Calculated properties

formula	symmetry	case	method	remark	result	experimental value
Bi2TeS2	R3m, rhombohedral	-	r2SCAN+rVV10	-	net spin moment 0.00 μ_B/atom	-
Ag2SnCl6	R-3, rhombohedral	-	perturbation theory (r2SCAN)	-	electronic relative permittivity ε_el provided to AMSET 3.6	-
Ti2GeC MAX phase	P63/mmc, hexagonal	-	anisotropic Eliashberg theory in PBEsol	-	superconducting critical temperature T_c (anisotropic Migdal–Eliashberg) 0.3 K	superconducting temperature 9.8 K (electrical resistance)
CaSiTeO6	P312, trigonal	-	DFT (r2SCAN)	-	κ_ph,a (300 K, r2SCAN BTE) 17.38 W m-1 K-1; BTE-calculated b-direction phonon thermal conductivity κ_ph at 300 K in r2SCAN 17.38 W m-1 K-1; c-axis lattice thermal conductivity at 300 K from the Boltzmann transport equation with r2SCAN 6.17 W m-1 K-1; mean free path above which phonons carry half of the heat at 300 K (Boltzmann transport, r²SCAN) 46.6 nm; mean κ_lat at 300 K with no phonon–isotope scattering (r2SCAN phonon BTE) 13.96 W m-1 K-1; 4ph scattering rate Γ_4ph normalised by the total rate for heat-carrying modes at 300 K (BTE with r2SCAN force constants) 3.1 %	-
Au2V2O7	C2/c, monoclinic	-	r2SCAN+U with the gap of HSE06, with independent particles	-	thin-film extinction coefficient (k) at λ = 365 nm 0.39; refractive index n of the film at 365 nm 2.03	-
Ti4TaIr	C2/m, monoclinic	-	DFT (r2SCAN)	-	maximum local moment m_max 0.39 μB; volume magnetization μ_0M 0.00 T; abs((N_↑ − N_↓)/(N_↑ + N_↓)) at E_F 0.00 %; energy of the lowest non-ferromagnetic order relative to the ferromagnetic state -7 meV per magnetic atom	-
CaRu2As2	I4/mmm, tetragonal	-	DFT (r2SCAN)	-	volumetric mass density 7.20 g/cm³; energy relative to competing phases -89 meV atom⁻¹; cohesive energy 4.82 eV/atom; density of states at the Fermi level 0.27 per eV per atom	-
CuZn2AlS4	I-42m, tetragonal	-	r2SCAN's bands fitted to HSE06's (with spin-orbit coupling)	-	bandgap of the input band structure (HSE06 with SOC) 3.08 eV	-
Gd6WO12	R-3	-	DFT (r2SCAN)	-	mean free path above which phonons carry half of the heat at 300 K (Boltzmann transport, r²SCAN) 43.3 nm; 4ph scattering rate Γ_4ph normalised by the total rate for heat-carrying modes at 300 K (BTE with r2SCAN force constants) 8.6 %; κ_L/κ_L,bulk for a grain size of 50 nm (r2SCAN, 300 K) 58.3 %	-
TiTaB4	P6/mmm, hexagonal	-	DFT (r2SCAN)	-	atomic volume 8.8 Å3/atom	-
Ba2Ta2O7	Cmcm, orthorhombic	-	r2SCAN+rVV10	-	volumetric mass density 7.77 g/cm³; energy relative to competing phases 20 meV atom⁻¹; cohesive energy 7.08 eV/atom	-
Cu2MgSiSe4	Pmn21	temperature: 600, carriers: holes, doping: 19	DFT (r2SCAN)	-	longitudinal elastic modulus (AMSET input) 99 GPa	-
SrAlO(BO3)	Cccm, orthorhombic	-	DFT (r2SCAN)	-	volumetric mass density 3.15 g/cm³; energy relative to competing phases 2 meV atom⁻¹; cohesive energy 6.41 eV/atom	-
carbon dioxide-III	-	-	rev-vdW-DF2	-	volumetric mass density 1.64 g/cm³; energy relative to competing phases 7 meV atom⁻¹	CO2 (solid, Pa-3): density 1530 kg/m³ (194 K)
La2Ni3ZnSi4	P-4m2, tetragonal	-	r2SCAN, from the optical spectrum	-	intraband plasma frequency 4.39 eV	-
Sc2Ni	Fd-3m	-	r2SCAN+rVV10, for the best-conducting or the mean polarisation	above a zero of ε1 at 1.12 eV that is too damped to count	lowest plasmon energy for the most conductive or the average polarisation 13.14 eV	-
As3Se2	R-3m	-	r2SCAN+D4	-	bulk modulus B_0 38 GPa	-
MnCo3Ga2	Cmmm	-	r2SCAN, from the optical spectrum	-	intraband plasma frequency 2.91 eV	-
Ge2VO6	C2/c, monoclinic	-	r2SCAN+U	-	theoretical Kane energy at the minimum direct band gap 0.10 eV; theoretical absorption onset relative to the band gap 0.09 eV; optical birefringence at 589 nm 0.262; RI at 589 nm 2.07	-
pyrite-type magnesium peroxide	-	-	DFT (r2SCAN)	-	modulus of rigidity (G) 94 GPa; elastic modulus (E) 230 GPa	-
Li6ZnO4	P42/nmc	-	DFT (r2SCAN)	-	modulus of rigidity (G) 66 GPa; elastic modulus (E) 160 GPa	-
Ir3Zn	Imm2, orthorhombic	-	DFT (r2SCAN)	-	atomic volume 14.0 Å3/atom	-
ThFe2Al10	Cmcm, orthorhombic	-	DFT (r2SCAN)	-	rms electron velocity at the Fermi level 3.47 10⁵ m/s; ω_p,a 1.77 eV; unscreened plasma frequency along b 2.20 eV; plasma frequency along the c axis 2.13 eV	-
FeCo3Al2	P4/mmm, tetragonal	(001) surface plane	r2SCAN+rVV10	-	surface energy γ 2.93 J m⁻²	-
SrIrIn2	Cmcm	(041) surface	r2SCAN+rVV10	-	surface energy γ 1.06 J m⁻²	-
platinum manganese	P4/mmm, tetragonal	-	DFT (r2SCAN)	-	net spin moment 0.00 μ_B/atom	-
zinc blende GeSi	-	-	a photodiode's simulation (drift-diffusion, with HSE06's gap and carriers and r2SCAN's spectrum)	-	product of 3 dB bandwidth and QE 0.00 GHz; quantum efficiency η at λ = 940 nm 0.00 %	-
Mg2Te3O8	C2/c, monoclinic	-	Boltzmann equation in the hybrid HSE06	-	relative coherence contribution to the lattice thermal conductivity at 300 K (BTE, HSE06) 15.54 %; HSE06 Boltzmann-transport lattice thermal conductivity anisotropy (highest/lowest direction) at 300 K 1.46; lattice thermal conductivity along the least conductive direction at 300 K (BTE, HSE06) 2.32 W m-1 K-1; average phonon linewidth as a percentage of frequency at 300 K from a BTE calculation at the HSE06 level 2.69 %; direction-averaged lattice thermal conductivity κ_lat at 300 K from the HSE06 phonon BTE 2.75 W m-1 K-1; isotropically averaged κ_ph for 20 nm grains at 300 K at the HSE06 level 1.54 W m-1 K-1	-
TaMn3Ni12	P4/mmm, tetragonal	-	DFT (r2SCAN)	-	volumetric mass density 9.55 g/cm³; energy relative to competing phases 8 meV atom⁻¹; cohesive energy 4.82 eV/atom; density of states at the Fermi level 0.55 per eV per atom	-
dicobalt boride	I4/mcm, tetragonal	-	r2SCAN+DMFT at 600 K with a fixed double counting, paramagnetic, from the conductivity under 0.5 eV	-	DMFT plasma energy from the partial conductivity sum rule with a cutoff of 0.5 eV 5.01 eV	-
Cu3ScS3	R-3, rhombohedral	-	hybrid DFT (HSE06)	-	low-frequency dielectric constant 17.0	-
PtSiSb	Pbca, orthorhombic	-	Boltzmann equation in r2SCAN+rVV10	-	relative coherence contribution to the lattice thermal conductivity at 300 K (BTE, r2SCAN) 1.00 %; κ_L,max/κ_L,min at 300 K (r2SCAN, BTE) 1.69; smallest principal value of the lattice thermal conductivity tensor at 300 K from the Boltzmann transport equation with r²SCAN 12.53 W m-1 K-1; mean relative spectral width of the phonon modes at 300 K from Boltzmann transport theory at the r²SCAN level 0.50 %; κ_l,avg (300 K, phonon BTE, r2SCAN) 16.59 W m-1 K-1; average lattice thermal conductivity at 300 K for a grain size of 20 nm (r2SCAN+rVV10) 3.133 W m-1 K-1	-